{"formula": "SrHg2Ga2", "sg": "#139", "xc": "MS-PBEl", "density of states within about 0.2 eV of the Fermi energy [states/eV per atom]": 0.366}
{"formula": "Ti3WIn2", "sg": "#123", "xc": "PBEsol", "density of states within about 0.2 eV of the Fermi energy [states/eV per atom]": 0.629, "arithmetic mean of the Voigt and Reuss shear moduli [GPa]": 59.96, "E_Hill [GPa]": 155.9, "C11 [GPa]": 201.9, "C12 [GPa]": 112.5, "C13 [GPa]": 102.5}
{"formula": "LaAuGa6", "sg": "P4/mmm", "case": "at 15 GPa", "xc": "HSE12s", "density of states within about 0.2 eV of the Fermi energy [states/eV per atom]": 0.172}
{"formula": "LuCo2Ge2", "sg": "#139", "xc": "WC", "density of states within about 0.2 eV of the Fermi energy [states/eV per atom]": 0.586}
{"formula": "La2YO3", "sg": "#164", "case": "-2.4% biaxial strain in the (0001) plane", "xc": "GAM", "density of states within about 0.2 eV of the Fermi energy [states/eV per atom]": 0.609, "E_strained − E_unstrained [meV per atom]": 12.25, "mean in-plane normal stress in the tension-positive convention [GPa]": -4.380}
{"formula": "GeIn2S2Te2", "sg": "#160", "case": "on the lattice of SnIn2S2Te2", "xc": "r²SCAN+rVV10", "density of states within about 0.2 eV of the Fermi energy [states/eV per atom]": 0.235}
{"formula": "AgCu2", "sg": "#71", "xc": "WC", "density of states within about 0.2 eV of the Fermi energy [states/eV per atom]": 0.268, "average Fermi velocity [10⁵ m/s]": 10.91, "direction-averaged Drude plasma frequency [eV]": 8.755, "orientationally averaged ρλ figure of merit [10⁻¹⁶ Ω m²]": 7.568}
{"formula": "Ba2SrNa", "sg": "#99", "xc": "r2SCAN", "density of states within about 0.2 eV of the Fermi energy [states/eV per atom]": 1.266, "average Fermi velocity [10⁵ m/s]": 2.231, "direction-averaged Drude plasma frequency [eV]": 2.064, "unscreened plasma energy in the basal plane [eV]": 2.273, "orientationally averaged ρλ figure of merit [10⁻¹⁶ Ω m²]": 37.75, "product of resistivity and electron mean free path in the ab plane [10⁻¹⁶ Ω m²]": 31.43}
{"formula": "orthorhombic tungsten diphosphide", "case": "-1% biaxial strain in the (001) plane", "xc": "HISS", "density of states within about 0.2 eV of the Fermi energy [states/eV per atom]": 0.122, "E_strained − E_unstrained [meV per atom]": 4.339, "mean in-plane normal stress in the tension-positive convention [GPa]": -4.900}
{"formula": "Pd3Pt", "sg": "#139", "xc": "WC", "density of states within about 0.2 eV of the Fermi energy [states/eV per atom]": 2.082, "average Fermi velocity [10⁵ m/s]": 2.611}
{"formula": "Bi2Te5", "sg": "#12", "xc": "LDA", "density of states within about 0.2 eV of the Fermi energy [states/eV per atom]": 0.251}
{"formula": "Ta3Ni", "sg": "#223", "xc": "AM05", "density of states within about 0.2 eV of the Fermi energy [states/eV per atom]": 0.989}